Computed values

Compound; Case; Method; Remark; Result
alpha-PbO₂-type polymorph of TiO₂ with 1 calcium and 2 tantalum co-substituted for titanium in every 16 formula units; stress-free C2 structure, lowest-energy arrangement identified; r2SCAN+rVV10; "not checked against measurements; the α-PbO2-type cell's phonons weren't tested"; "mean bond length of Ca 2.229 Å; effective coordination number of Ca 5.8; mean bond length of Ti 1.936 Å; effective coordination number of Ti 5.4; mean bond length of Ta 1.981 Å; effective coordination number of Ta 5.6"
8-formula-unit CaTiO₃ perovskite supercell with 1 Ge substituted for Ti; SG P-1, σij = 0; r2SCAN+rVV10; not checked against measurements; "mean bond length of Ca 2.464 Å; shortest bond of Ca 2.322 Å; effective coordination number of Ca 7.8; largest displacement of Ca from its ideal site 0.24 Å; mean bond length of Ti 1.951 Å; shortest bond of Ti 1.936 Å"